DFT results

According to PBEsol, ZnS (space group P63/mmc) has a formation energy per atom of -0.52 eV per atom. In experiments on ZnS (sphalerite, F-43m), the formation enthalpy is -201 kJ/mol (298 K).

At the LDA level, monoclinic ordered Sn0.25Ge0.75Te (space group #6) shows a formation energy per atom of -0.05 eV per atom.

At the TPSS level, trigonal B3NPAs (space group #156) (remark: doubtful: it includes the strain energy of another functional's geometry) shows a formation energy per atom of -0.03 eV per atom.

At the PBE level, AlSbFe2O6 (space group R3) (remark: doubtful: it includes the strain energy of another functional's geometry) shows a formation energy per atom of -1.55 eV per atom.

According to MS2, tetragonal CsV2P2 (space group #139) (remark: doubtful: it includes the strain energy of another functional's geometry) has a formation energy per atom of -0.51 eV per atom.

According to r2SCAN+rVV10, L12 MnPt3 (space group #221) has a formation energy per atom of -0.52 eV per atom.

According to PBE+D3, hexagonal ordered InSe0.5S0.5 (space group #187) has a formation energy per atom of -0.56 eV per atom.

At the PBEsol level, orthorhombic K2PbSnIBr5 (space group #47) shows a formation energy per atom of -1.23 eV per atom.

According to PBE, Sr2ZrHfO6 (space group P4/mcc) has a formation energy per atom of -3.36 eV per atom.

According to r2SCAN+rVV10, PdNi6Cu2Sn3 (space group P-3m1) has a formation energy per atom of -0.15 eV per atom.

At the PBEsol level, rhombohedral ScAlO3 (space group #167) shows a formation energy per atom of -3.46 eV per atom.

According to PET-OMat-S (machine-learned potential), Pd5CuSn2 (space group Pmm2) has a formation energy per atom of -0.45 eV per atom.